DFT results

| Formula | Space group | Theory | Heat capacity per unit mass at constant volume and 298 K [kJ/(kg K)] |
|---|---|---|---|
| BaS2F10 | C2/c | r²SCAN+rVV10 | 0.663 |
| TlCl2 | I41/a, no. 88 | r²SCAN+rVV10 | 0.261 |